Simulation summary

- NdPdBi in F-43m, no. 216: Boltzmann equation in r2SCAN+rVV10 ratio of coherence conductivity κc to total lattice thermal conductivity κL at 300 K (BTE with the r2SCAN functional) 0.71 %, κph anisotropy ratio (max/min, 300 K, r2SCAN-BTE) 1.00, smallest principal value of the lattice thermal conductivity tensor at 300 K from the Boltzmann transport equation with r²SCAN 5.25 W/mK, mean phonon Γ/ω (r2SCAN+vdW, 300 K) 0.9 %, average lattice thermal conductivity at 300 K (r2SCAN+rVV10) 5.25 W/mK
- CrB-type ZrAl in Cmcm: r²SCAN volume per atom 20 Å³ per atom